Calculations on the (11-20) surface of Cd2HgS2Te (P3m1) (4.3 Å film) with r²SCAN yield an electron affinity χ of 3.62 eV.

With HSE06@PBE, we obtain for the (100) surface of KAlF4 (I-4m2) (7.3 Å film) an electron affinity χ of 2.37 eV.

With BLYP, we obtain for Ge5Si(11-20) (P3m1) (hydrogen-terminated film, 8.1 Å thick) an electron affinity χ of 3.34 eV.

With PBE, we obtain for rutile O2Ti(101) (P42/mnm) (slab thickness = 10.0 Å) an electron affinity χ of 4.58 eV. When O2Ti (rutile, P42/mnm) is measured, the electron affinity is 3.9 eV (approximate).